Task: estimate the rev-vdW-DF2 result for the band of the O-H stretch of weakly hydrogen-bonded OH bonded to Si (mixed with the O-H stretch of OH bonded to Si; the higher in wavenumber of 2 such; one mode per cell) at the reacting site after the step O-SiMe3* + AlMe3 → O-AlMe2* + SiMe4 (earlier: SiMe3(NMe2) binds at O-H and loses NMe2 as HNMe2) on α-cristobalite SiO₂(101) with a single-silanol density of 4.9 nm⁻² (1.6 nm² cell) (remark: the product may have lower forms).
Answer: avg. bond length (stretching bonds) 0.974 Å